DFT results

orthorhombic Ag2 Pb1 S4 Sn1 (No. 23), on the lattice of CaAg2SnS4 by MGGAC -> computed min. direct gap 1.601 eV
SnO2 (Fd-3m) by SevenNet-l3i5 (machine-learned potential) -> ΔHf -1.4 eV per atom; vs expt.: SnO2 (rutile, P42/mnm): formation enthalpy -138.8 kcal/mol
triclinic C12H4N2Te2 (No. 2) by r2SCAN+D3(BJ) -> ΔHf 0.3 eV per atom
fluorite-type SiO2 (No. 225) by r2SCAN+D3(BJ) (remark: doubtful: it includes the strain energy of another functional's geometry) -> total energy with respect to the Pa-3 structure 804.4 meV atom⁻¹
hexagonal Hf5 Sb4 (No. 193) by MACE-MPA-0 (machine-learned potential) -> K0 115 GPa
tetragonal Co3 Pd5 (No. 123), +3% biaxial strain in the (001) plane by r2SCAN meta-GGA -> average volume per atom 14 A^3/atom
monoclinic C12 Cl8 N4 Se2 (No. 12) by DFT-LDA -> computed min. direct gap 0.285 eV
4Hb-TaS2 (No. 194), +0.5% biaxial strain in the (0001) plane by r2SCAN+D3(BJ) -> DOS near EF (about ±0.4 eV) 0.512 states/eV per atom, strain-induced change in total energy 0.752 meV atom⁻¹, direction-averaged in-plane stress σip (positive for tension) 1.253 GPa
cubic ordered RbMg0.5Cd0.5F3 (No. 225), +1% biaxial strain in the (001) plane by rSCAN -> computed energy band gap 5.8 eV
rhombohedral Hf1 Se6 V1 Zr1 (No. 146) by rev-vdW-DF2 -> net magnetic moment μ 0.1 μB/atom
Ca2AlSbO6 (Fm-3m) by DFT (PBEsol) -> K0 178 GPa
triclinic Co2 Cu2 Ni1 (No. 2), P-1 order with 61% unlike pairs by DFT (PBEsol) -> ΔE vs. C2/m order -3.117 meV atom⁻¹, VRH Poisson's ratio 0.310, polycrystalline longitudinal sound velocity 5.877 km/s, aggregate shear-wave velocity VS 3.084 km/s, elastic Debye temperature θD 465.1 K
rhombohedral Ca1 Fe1 O6 Sb2 (No. 146) by DFT (PBEsol) (remark: doubtful) -> VRH Poisson's ratio 0.323, polycrystalline longitudinal sound velocity 4.631 km/s
monoclinic Au2 Ca1 Ge1 S2 Se2 (No. 5), +2.4% biaxial strain in the (100) plane, other dimensions held by MACE-MPA-0+D3(BJ) (machine-learned potential) -> strain-induced change in total energy 5.140 meV atom⁻¹, direction-averaged in-plane stress σip (positive for tension) 1.349 GPa
Cs2PbF6 (Fm-3m) by TM (remark: doubtful) -> hole effective mass (harmonic mean over directions) 6.059 mₑ
monoclinic Al6 As2 Bi1 N3 (No. 8) by r2SCAN meta-GGA -> mass per unit volume 4.569 g cm⁻³, mean distance to the closest neighbouring atom 2.059 Å, length of lattice vector a 11.61 Å, unit-cell edge length b 3.336 Å, cell length c 11.34 Å, lattice parameter β (conventional cell) 111.3 °